According to r2SCAN shifted to the HSE06 gap, SrHf₂F₁₀ (C2/c) has a refractive index at long wavelengths of 1.49, an electronic permittivity of 2.23, a refractive index at 589 nm of 1.50, a birefringence at long wavelengths of 0.014, a birefringence at 589 nm of 0.015 and a Abbe number of 95.